Simulation summary

According to rev-vdW-DF2, an ordered monolayer of the phosphonic acid C10H6F17O3P (R-PO(OH)2 → RPO3H* + ½ H2, R = 1H,1H,2H,2H-perfluorodecyl) on bare WC(0001), ending in W (2.28 molecules per nm², 1 per cell) (remark: not checked against measurements) has a ΔE_rxn per molecule (vs uncoated surface + gas, negative if favourable) of -3.15 eV, an area-normalized reaction energy with respect to the uncoated substrate and the vapor (negative values favorable) of -7.2 eV/nm² and a substrate workfunction (WF) before SAM deposition of 5.13 eV. At the r2SCAN ΔSCF on r2SCAN+rVV10 geometries level, a Ru atom (in C8H10O2Ru; bonded to 6 C, and to O of the surface) of the adsorbed product of the step Ru(dmbd)(CO)3 → Ru(dmbd)(CO)2* + CO* (dmbd = 2,3-dimethylbutadiene) on p(2×2)-O/Pt(111) (0.25 ML, fcc hollow) (coverage 0.94 per nm²) (remark: not checked against measurements; the program warned about the relaxation's electronic state; the product may have lower forms; less sure for a transition metal in a compound) shows a core-level Ru 3d5/2 binding-energy shift (relative to Ru bonded to 7 C in gaseous Ru(dmbd)(CO)3, after adding the adsorbate-free surface's work function) of -0.99 eV, an initial-state part of the Ru 3d5/2 shift (relative to Ru bonded to 7 C in gaseous Ru(dmbd)(CO)3, after adding the adsorbate-free surface's work function) of 1.52 eV and a final-state (screening) part of the Ru 3d5/2 shift (relative to Ru bonded to 7 C in gaseous Ru(dmbd)(CO)3, after adding the adsorbate-free surface's work function) of -2.51 eV. At the HSE06 at r2SCAN's lattice level, S on As's site next to a vacancy of Ga in zinc-blende GaAs (F-43m) (charge 0, C3v symmetry) (remark: the ground state's spin is unsure; another spin is lower in r2SCAN) shows a mean S–Ga distance over 3 neighbors of the defect S atom in a 64-site cell with one k-point of 2.378 Å. At the HSE06-D3(BJ)//r2SCAN+rVV10 level, the etch step (*N)Si(OH)3 + H2O(g) + H2O(g) → *NH + H2O(g) + Si(OH)4(g) (H2O breaking the last Si-N back bond, with a second H2O as the proton's relay; once the site has reacted with 2 H2O) on β-phase Si3N4 (0001) surface functionalized with OH at 6.0 groups/nm² and NH at 6.0 groups/nm² (1.50 nm² cell) (remark: one edge is a state of the slab's back; the reference surface relaxed to a lower form; the surface is metastable, as it has a lower form) shows a calculated thin-slab bandgap (before the etch step, surface states included) of 5.02 eV, a highest occupied orbital energy of the initial slab on the absolute vacuum scale of -7.11 eV, a pre-reaction lowest unoccupied energy level of the slab with respect to vacuum of -2.09 eV, a calculated thin-slab bandgap (transition state, surface states included) of 5.05 eV, a calculated Eg (thin slab with surface states, after the step, any gaseous product desorbed) of 5.02 eV and a vacuum-referenced energy of the slab's highest occupied state after reaction and desorption of any volatile product of -7.07 eV. According to r²SCAN, the 13 O atoms (those within 4 Å of the defect) at an O vacancy (charge +2; the missing O was bonded to 1 In and 2 Ga; nearest metals Ga at 2.6 Å, In at 2.6 Å, Ga at 2.8 Å, Ga at 3.0 Å and Ga at 3.2 Å) in a-In–Ga–Zn–O with cation ratio In:Ga:Zn = 1:4:1 (remark: not checked against measurements; a learned potential made the glass; without the cell's charged background, about 0.2 eV higher per unit of positive charge) has an initial-state contribution to the mean oxygen 1s binding-energy shift from the same atoms in the absence of the defect of 0.35 eV. At the r2SCAN+rVV10 level, a Cl atom (in Cl3Hf; bonded to Hf; Cl-Hf 2.35 Å) of reacted HfCl4 (split into Cl3Hf (on Hf and O) and Cl (on Hf)) on clean amorphous HfO2 surface (coverage 0.84 per nm²) (remark: one small patch, and a learned potential made the glass; other products may be lower) shows a z coordinate relative to the highest non-hydrogen atom of the slab without adsorbate of 2.7 Å. According to rev-vdW-DF2//r2SCAN+rVV10, the reaction O-H* + O-PO(OMe)2* → (O)2PO(OMe)* + MeOH (later ligand exchange; following O-H* + PO(OMe)3 → O-PO(OMe)2* + MeOH; the grafted P is bonded to one O of the surface) on amorphous SiO2 with 4.1 OH per nm² (1.45 nm² cell) (remark: not checked against measurements; one patch of a glass that a learned potential made) has a reaction energy ΔE with the products at infinite separation of 0.84 eV, a ΔE (reaction, separated products, best site found) of 0.71 eV, an energy of reaction to the adsorbed products, without desorption of 0.52 eV and a desorption energy E_des of the gaseous product of 0.33 eV. At the rev-vdW-DF2//r2SCAN+rVV10 level, the removal of one surface atom as AuH(g) on Au(100) slab, initially bare, with H surface coverage of 0.7 atoms per square nanometre (1.34 nm² cell) (remark: not checked against measurements; an upper bound) shows a lowest removal energy found among the sites, with any ligands supplied by the surface of 2.76 eV. According to DD-r2SCAN, Ga-site Cu in 3C-GaP (net spin 1 μB at charge -1 and 0 μB at charge -2) (remark: such barriers missed their lab check, and real ones can be far lower) has a Marcus barrier for hole capture in charge state -2 of 1.10 eV. According to rev-vdW-DF2//r2SCAN+rVV10, the reaction HF(g) → F(surface) + 1/2 H2(g) on initially bare ZrN(100), after adsorbing 14.3 F per nm² (0.84 nm² cell) (remark: not checked against measurements; a rebuilt layer, which a real surface needn't reach; the slab may be too thin) has an average ΔE of reaction over the coverage range from zero to the present coverage of -1.67 eV. At the r2SCAN+rVV10 level, a surface Co atom (bonded to 7 Si, and to Cl of the adsorbate; 0.5 Å below the adsorbate-free surface's top heavy atom; one of 2 alike) beside reacted SnCl4 (split into Cl2Sn (on Co and Si) and 2 × Cl (on Co and Si)) on bare CoSi2(111), ending in a Si-Co-Si trilayer (coverage 0.91 per nm²) (remark: other products may be lower) shows a minimum Co–Si bond length of 2.24 Å, a maximum bond distance r_max(Co–Si) of 2.38 Å and a distance from surface Co to the bonded Cl atom of the adsorbate of 2.40 Å. At the r²SCAN level, a complex of a N antisite on the B site and the H interstitial in hexagonal BN (at the measured lattice, charge 0, Cs symmetry, local vibrational mode: the only one, mainly a stretch of N-H) shows a Δω_harm (H→D at the defect) of -968.7 cm^-1, a ratio of harmonic wavenumbers before and after replacing the H atom in the defect with deuterium of 1.367 and an isotopic shift in harmonic frequency on replacing ¹⁴N with ¹⁵N at a site 1.00 Å from the defect's H of -8.0 cm^-1.